Calculated properties

1. TlLaP2S6 (space group P21/c): r2SCAN+U, at the excited state's structure energy depth of the 5d state of trivalent cerium below the conduction-band edge 0.60 eV
2. Ba2Mg(BO3)2 (space group R-3m): r2SCAN+U, at the excited state's structure energy depth of the 5d state of trivalent cerium below the conduction-band edge 2.00 eV
3. BaGa2Se4 (space group Cccm): r2SCAN+U, at the excited state's structure energy depth of the 5d state of trivalent cerium below the conduction-band edge 0.39 eV
4. Gd3NCl6 (space group P-1): PBEsol, at the excited state's structure energy depth of the 5d state of trivalent cerium below the conduction-band edge 0.65 eV